{"compound": "wurtzite gallium nitride", "system": "Ge_Ga-Mn_Ga pair, charge 0, spin 5/2, about C1 symmetry, nucleus: Ga with 4 N at 1.90 to 1.96 Å, 3.18 Å from the atom with the most spin", "method": "r²SCAN on HSE06 geometries", "quadrupole coupling eQVzz/h of ⁶⁹Ga [MHz]": -11.7, "net spin on the atom (in its Voronoi cell) [electrons]": 0.012}